First-principles data

| Compound | Symmetry | Method | Result | experimental value |
|---|---|---|---|---|
| VRh | #123 | r2SCAN | shear modulus μ 99 GPa; E 263 GPa | - |
| InSe | P21/c | vdW-DF3-opt2 | net magnetization 0.00 μB/atom | - |
| B1 lithium hydride | - | r2SCAN | mass density 0.82 g/cm³; atomisation energy per atom 2.42 eV/atom | density = 0.775 g/cm³ (fcc), cohesive energy = 467.56 kJ/mol (298.15 K, atomisation enthalpy at 298 K) |
| Ra₂GdWO₆ | #194 | r2SCAN+U | mass density 9.04 g/cm³; formation energy with respect to competing phases 46 meV/atom | - |
| NaTiF₃ | #70 | r2SCAN+U | net magnetization 0.00 μB/atom | - |
| VZn₃(100) surface | #123 | r2SCAN | specific surface energy 1.68 J/m^2 | - |
| MoOBr₄ | #79 | r2SCAN+rVV10 | net magnetization 0.00 μB/atom | - |
| Pd₂AsSe₃ | #4 | r2SCAN | formation energy from the elements -0.33 eV/atom | - |
| TiV2Ni4Pt3 | Cm | r2SCAN | net magnetization 0.00 μB/atom | - |
| Cu2HfCl4F2 | Fmmm | HSE06 | computed band gap E_g 2.10 eV | - |
| K3VO3S | P21/m | r2SCAN | mass density 2.49 g/cm³; formation energy with respect to competing phases -30 meV/atom; atomisation energy per atom 4.51 eV/atom | - |
| PdUO₄ | #14 | r2SCAN | computed minimum direct band gap 1.16 eV | - |
| KAgZnTe₂ | #119 | r2SCAN+rVV10 | mass density 5.43 g/cm³; formation energy with respect to competing phases 48 meV/atom; atomisation energy per atom 2.77 eV/atom | - |
| Bi2O3 | P31c | HSE06+D3 | computed minimum direct band gap 2.64 eV; computed electronic band gap E_g with SOC included 2.51 eV; mass density 10.33 g/cm³; formation energy with respect to competing phases 28 meV/atom | Bi2O3 (phase not stated): density = 9.044 g/cm³ (from fused basic nitrate); Bi2O3 (α, monoclinic, P21/c): band gap = 2.8 eV; Bi2O3 (β, tetragonal, P-421c): band gap = 2.58 eV |
| LaRhH6 | F-43m | HSE06 | computed minimum direct band gap 3.99 eV | - |
| Na2ZrGe2O7 | P-1 | HSE06 | computed minimum direct band gap 5.76 eV; mass density 4.04 g/cm³ | - |